Simulation summary

Compound, Symmetry, System, Method, Calculated widest gap near the Fermi level [eV], Calculated gap between filled and empty levels [eV], Net spin moment of the cell [μB], Largest spin moment on one atom [μB]
BaZnS₂O₈, "P-3, trigonal", "neutral sulfur vacancy (V_S), supercell size: 36 atoms", HSE06, 3.308, 3.308, 6, 1.429